Compound, Space group, Theory, Result
C₁₁H₂₁AuCl₄N₂, Cmc2₁, HSE06, calculated band gap 2.41 eV
RbYb(SO4)2, P2/c, r2SCAN, electron density of states mass 22 m_e; effective density of conduction states at 300 K 2.7e+21 per cm³; distance to the next conduction band of its spin 0.00 eV; hole mass 19 m_e; hole density of states mass 8.6 m_e; effective density of valence states at 300 K 6.3e+20 per cm³